| Crystal | Symmetry | Theory | Remark | Mixing enthalpy with respect to P4/mmm SrGa₆ and P4/mmm SrAl₆ [meV per atom] |
|---|---|---|---|---|
| SrAl₄Ga₂ | Pmm2, no. 25 | rSCAN | doubtful: it includes the strain energy of another functional's geometry | -32.97 |